A Ga atom (neighbours O at 1.81, 1.81 and 1.84 Å; nearest metal Ga at 2.99 Å; 1.78 Å from the defect) at an O vacancy (charge +1; the missing O was bonded to 2 Ga and 1 Zn; nearest metals Ga at 1.7 Å, Ga at 1.8 Å, Zn at 2.0 Å, In at 3.7 Å and Zn at 3.8 Å) in InGaZnO₄ with an amorphous structure was studied in r2SCAN (remark: a learned potential made the glass; this form is never the stable one in HSE06), where its integrated s spin density within the atom's PAW sphere equals 0.040 electrons, its p-orbital spin population in the atom's PAW sphere equals 0.053 electrons and its d contribution to the atomic spin moment inside the PAW sphere equals 0.011 electrons.